First-principles data

B5N3P2 (space group #44); PET-OMAD-S (machine-learned potential); B0: 247 GPa
MgPb4Te2S2Se (space group #12); HSE06; formation energy from the elements: -0.63 eV atom⁻¹
Nb2Pt (space group I4/mcm); AM05; volume per atom: 17.4 A^3/atom
TiPtS2Se2 (space group P-3m1); HSE06+D3(BJ); calculated band gap: 0.00 eV
MgTa2S6 (space group #44); MACE-MPA-0 (machine-learned potential) (remark: without LO-TO splitting); highest Γ-point phonon frequency: 441 cm-1
MoCd4 (space group Im-3m); HSE06; frequency of the lowest Γ-point optical mode (negative values denote imaginary frequencies): 25.26 cm-1
CsCl-type FeV, -1% biaxial strain in the (001) plane; rSCAN (remark: doubtful); electronic density of states near the Fermi level (within about 0.2 eV): 0.929 states/eV per atom; ⟨vF⟩: 3.641 10⁵ m/s; spin polarization near EF: 22.69 %; maximum atom-resolved spin moment: 2.319 μ_B; total energy per atom referenced to zero strain: 1.749 meV per atom; direction-averaged in-plane stress σip (positive for tension): -2.024 GPa [experiment: unstrained FeV (Pm-3m): ordered moment = 0.9 μB (for Fe, ordered alloy, sublattice average, slight atomic disorder, neutron diffraction)]
MgZn8 (space group #139); N12; electronic density of states near the Fermi level (within about 0.2 eV): 0.288 states/eV per atom
CsKH2I4 (space group I422), at 2 GPa; PBEsol; volume per atom: 32.4 A^3/atom
Mo2NiGa (space group F-43m); PBEsol+DMFT; largest local d moment surviving at long times in the paramagnet: 0.158 μ_B; largest instantaneous d-shell magnetic moment: 1.711 μ_B; mass enhancement factor: 1.321
Ag4Al3 (space group #71), +2% biaxial strain in the (001) plane, other dimensions held; PBEsol; frequency of the lowest Γ-point optical mode (negative values denote imaginary frequencies): 48.23 cm-1
Ge2MnSe4 (space group #166), at 3 GPa; HSE06; electronic density of states near the Fermi level (within about 0.2 eV): 0.278 states/eV per atom; spin polarization near EF: 34.48 %; maximum atom-resolved spin moment: 4.210 μ_B